Computed values

formula & method & remark & thermochemical onset at 0 K [eV] \\
\hline
gas-phase dissociative ionization e⁻ + InMe(OAc) → InMe + OAc⁺ (rearranged) + 2 e⁻ & CCSD(T)//ωB97X-D3(BJ) & not checked against measurements & 10.58 \\
gas-phase dissociative electron attachment e⁻ + Mn(MeCp) → Mn + MeCp⁻ & B2GP-PLYP-D3(BJ)//ωB97X-D3(BJ) & not checked against measurements & 0.59 \\
gas-phase dissociative electron attachment e⁻ + GaMe(OSiMe3) → GaMe + OSiMe3⁻ & ωB97M-V//ωB97X-D3(BJ) & not checked against measurements & 0.11 \\
gas-phase ion-pair formation e⁻ + InMe2(OCH2CF3) → InMe2⁺ + OCH2CF3⁻ + e⁻ & ωB97M-V//ωB97X-D3(BJ) & not checked against measurements & 7.08 \\